Ba2LaTaO6 (C2/m, No. 12)
functional: HSE06 hybrid DFT
calculated widest gap near the Fermi level: 5.120 eV
calculated gap between filled and empty levels: 5.120 eV